Simulation summary

With ωB97X-D3(BJ), we obtain for the prereaction complex for gas-phase formation of Sc(NH₂)₃ and HBr from Sc(NH₂)₂Br and NH₃ by protonolysis (spin singlet) a H–Br separation for the bond created by the reaction of 3.18 Å and a Mayer bond order (MBO) of the H–Br bond created during the reaction of 0.00.